Simulation summary

We ran DD-r²SCAN on the (C(N) + O(N)) complex in beta-Si3N4 (in its lowest form at each charge) (remark: the pair may not be bound; not checked against measurements) and found that its relaxation volume for q = +2, E_F at the VBM is 0.5 Å^3, its relaxation volume for q = +2, E_F at the CBM is 5.0 Å^3, its biaxial strain coefficient of the formation energy ((001) plane, tensile strain positive) in charge state +2, Fermi energy at the valence-band maximum is -196 meV/% and its strain derivative of the defect formation energy under uniaxial tension along [100], charge state +2, Fermi level at the VBM is -57 meV/%.

We ran r²SCAN on interstitial F in fcc Ir (space group Fm-3m) (in the lowest form on its migration path) (remark: the same calculation in PBEsol missed its lab check) and found that its V_rel is 14.2 Å^3.

When interstitial F next to interstitial H in monoclinic ZrO2 (space group P21/c) (in its lowest form at each charge) is calculated with DD-r²SCAN (remark: not checked against measurements), the relaxation volume in charge state 0 is 4.8 Å^3, the dE_f/dε for biaxial strain in the (001) plane, tension positive, q = 0 is 30 meV/% and the slope of defect formation energy vs. axial tensile strain, uniaxial stress in the [100] direction, q = 0 is 19 meV/%.

When interstitial O in zinc-blende GaAs (space group F-43m) (in the lowest form on its migration path) is calculated with GGA-PBEsol (remark: the same calculation in r2SCAN missed its lab check), the relaxation volume in charge state 0 is 12.7 Å^3.

We ran HSE on Ca(Si) in 4H-SiC (in its lowest form at each charge) (remark: not checked against measurements) and found that its relaxation volume for q = -1, E_F at the VBM is 14.0 Å^3, its relaxation volume for q = -1, E_F at the CBM is 13.6 Å^3, its biaxial strain coefficient of the formation energy ((001) plane, tensile strain positive) in charge state -1, Fermi energy at the valence-band maximum is -377 meV/%, its lowest slope of formation energy vs. tensile strain among defect orientations, uniaxial stress along [100], charge -1, Fermi level at the valence band maximum is -152 meV/% and its maximum strain derivative of the defect formation energy over orientations, uniaxial tension along [100], charge state -1, Fermi level at the VBM is -148 meV/%.

We ran r²SCAN on the (Ga(B) + V(B)) complex in zincblende BN (in the lowest form on its migration path) (remark: not checked against measurements) and found that its relaxation volume for q = -3, E_F at the VBM is 13.3 Å^3 and its relaxation volume for q = -3, E_F at the CBM is 11.7 Å^3.

We ran HSE on interstitial Cd in diamond cubic Si (space group Fd-3m) (in its lowest form at each charge) and found that its relaxation volume for q = +2, E_F at the VBM is 19.5 Å^3, its relaxation volume for q = +2, E_F at the CBM is 13.9 Å^3, its biaxial strain coefficient of the formation energy ((001) plane, tensile strain positive) in charge state +2, Fermi energy at the valence-band maximum is -150 meV/% and its strain derivative of the defect formation energy under uniaxial tension along [110], charge state +2, Fermi level at the VBM is -70 meV/%.

When W(i) in zincblende Si0.5Ge0.5 (an ordered alloy, in its lowest form at each charge) is calculated with r²SCAN (remark: not checked against measurements), the relaxation volume in charge state 0 is 5.1 Å^3, the dE_f/dε for biaxial strain in the (001) plane, tension positive, q = 0 is -35 meV/% and the slope of defect formation energy vs. axial tensile strain, uniaxial stress in the [110] direction, q = 0 is -17 meV/%.

We ran r²SCAN on Al vacancy in Zr4Al3 (space group P6/mmm) and found that its defect relaxation volume (112-site supercell) is -3.1 Å^3.

We ran HSEsol on Al on Sn's site in rutile SnO2 (space group P42/mnm) (in its lowest form at each charge) (remark: not checked against measurements) and found that its relaxation volume in charge state 0 is -6.8 Å^3.

When v(Si) in VSi2 (space group P6222, No. 180) is calculated with r²SCAN, the defect relaxation volume (162-site supercell) is -2.0 Å^3.

We ran r²SCAN on interstitial F in Cu (space group Fm-3m) (remark: another form has nearly the same energy) and found that its defect relaxation volume (216-site supercell) is 17.1 Å^3, its distance from the point-defect atom to the closest copper atom is 1.93 angstrom and its Bader charge of the F defect atom is -0.76 e.

We ran HSE on the (S(N) + V(N)) complex in wurtzite AlN (in the lowest form on its migration path) (remark: the pair may not be bound; a rival form or path lies close; not checked against measurements) and found that its relaxation volume for q = +2, E_F at the VBM is 11.4 Å^3 and its relaxation volume for q = +2, E_F at the CBM is 25.4 Å^3.

When interstitial H in C (space group Fd-3m) (in its lowest form at each charge) is calculated with HSE, the relaxation volume for q = -1, E_F at the VBM is 5.3 Å^3, the relaxation volume for q = -1, E_F at the CBM is 4.5 Å^3, the biaxial strain coefficient of the formation energy ((001) plane, tensile strain positive) in charge state -1, Fermi energy at the valence-band maximum is -276 meV/%, the lowest slope of formation energy vs. tensile strain among defect orientations, uniaxial stress along [110], charge -1, Fermi level at the valence band maximum is -270 meV/% and the maximum strain derivative of the defect formation energy over orientations, uniaxial tension along [110], charge state -1, Fermi level at the VBM is -3 meV/%.

We ran HSE on Ta(Ga) in hexagonal GaN (in its lowest form at each charge) (remark: not checked against measurements) and found that its relaxation volume for q = +1, E_F at the VBM is 6.1 Å^3, its relaxation volume for q = +1, E_F at the CBM is 12.2 Å^3, its biaxial strain coefficient of the formation energy ((001) plane, tensile strain positive) in charge state +1, Fermi energy at the valence-band maximum is -182 meV/%, its lowest slope of formation energy vs. tensile strain among defect orientations, uniaxial stress along [100], charge +1, Fermi level at the valence band maximum is -82 meV/% and its maximum strain derivative of the defect formation energy over orientations, uniaxial tension along [100], charge state +1, Fermi level at the VBM is -52 meV/%.

When the (V(Hf) + V(O)) complex in ordered Hf0.5Zr0.5O2 (space group Pc, No. 7) (an ordered alloy, in its lowest form at each charge) is calculated with HSE (remark: not checked against measurements), the relaxation volume for q = -2, E_F at the VBM is 6.0 Å^3, the relaxation volume for q = -2, E_F at the CBM is 2.5 Å^3, the biaxial strain coefficient of the formation energy ((001) plane, tensile strain positive) in charge state -2, Fermi energy at the valence-band maximum is -9 meV/% and the strain derivative of the defect formation energy under uniaxial tension along [100], charge state -2, Fermi level at the VBM is 25 meV/%.

When Cl on Al's site in AuAl (space group P21/m) (the 2e Al site whose nearest neighbor is Au at 2.61 Å, cell with β = 92°) is calculated with r²SCAN, the defect relaxation volume (240-site supercell) is 11.8 Å^3, the distance from the point-defect atom to the closest gold atom is 2.55 angstrom, the displacement of the Cl defect atom from its site center is 0.37 angstrom and the Bader charge of the Cl defect atom is -0.56 e.

When F on O's site next to a vacancy of Si in HfSiO4 (space group I41/amd) (in its lowest form at each charge) is calculated with r²SCAN (remark: not checked against measurements), the relaxation volume for q = -3, E_F at the VBM is 9.3 Å^3, the relaxation volume for q = -3, E_F at the CBM is -2.6 Å^3, the biaxial strain coefficient of the formation energy ((001) plane, tensile strain positive) in charge state -3, Fermi energy at the valence-band maximum is -117 meV/%, the lowest slope of formation energy vs. tensile strain among defect orientations, uniaxial stress along [100], charge -3, Fermi level at the valence band maximum is -66 meV/% and the maximum strain derivative of the defect formation energy over orientations, uniaxial tension along [100], charge state -3, Fermi level at the VBM is -45 meV/%.

We ran r²SCAN on one H atom captured by the Hf monovacancy in HfC (space group Fm-3m, No. 225) (H next to 5 Hf, host C displaced off the lattice sites) (remark: rough, from a coarse k-mesh) and found that its V_rel is 2.0 Å^3.

We ran r²SCAN on the (F(O) + Mg(Ti)) complex in anatase TiO2 (in its lowest form at each charge) (remark: not checked against measurements) and found that its relaxation volume for q = -1, E_F at the VBM is 3.2 Å^3, its relaxation volume for q = -1, E_F at the CBM is 3.8 Å^3, its biaxial strain coefficient of the formation energy ((001) plane, tensile strain positive) in charge state -1, Fermi energy at the valence-band maximum is -130 meV/%, its lowest slope of formation energy vs. tensile strain among defect orientations, uniaxial stress along [100], charge -1, Fermi level at the valence band maximum is -71 meV/% and its maximum strain derivative of the defect formation energy over orientations, uniaxial tension along [100], charge state -1, Fermi level at the VBM is -34 meV/%.

When H(i) in zincblende ZnTe (in its lowest form at each charge) is calculated with r²SCAN (remark: not checked against measurements), the relaxation volume for q = -1, E_F at the VBM is 4.7 Å^3, the relaxation volume for q = -1, E_F at the CBM is -11.5 Å^3, the biaxial strain coefficient of the defect formation energy ((001) plane, tensile positive), lowest value over all orientations, charge state -1, Fermi energy at the valence-band edge is -17 meV/%, the maximum dE_f/dε over defect orientations for biaxial tensile strain in the (001) plane, q = -1, E_F at the VBM is -6 meV/%, the lowest slope of formation energy vs. tensile strain among defect orientations, uniaxial stress along [110], charge -1, Fermi level at the valence band maximum is -11 meV/% and the maximum strain derivative of the defect formation energy over orientations, uniaxial tension along [110], charge state -1, Fermi level at the VBM is 5 meV/%.

We ran r²SCAN on Pt(Nb) in NbSi2 (space group P6222, No. 180) and found that its defect relaxation volume (243-site supercell) is -2.6 Å^3, its distance from the point-defect atom to the closest silicon atom is 2.63 angstrom and its Bader charge of the Pt defect atom is -1.06 e.

We ran r²SCAN on As(Al) in sapphire (Al2O3) (in its lowest form at each charge) (remark: not checked against measurements) and found that its relaxation volume in charge state 0 is 9.4 Å^3, its dE_f/dε for biaxial strain in the (001) plane, tension positive, q = 0 is -278 meV/% and its slope of defect formation energy vs. axial tensile strain, uniaxial stress in the [100] direction, q = 0 is -98 meV/%.

When In on Ru's site in B2 RuAl (space group Pm-3m) is calculated with RPBE (remark: not checked against measurements), the V_rel is 8.6 Å^3, the slope of the defect formation energy versus biaxial strain in the (001) plane (tensile positive) is -110 meV/% and the slope of defect formation energy vs. axial tensile strain, uniaxial stress in the [100] direction is -38 meV/%.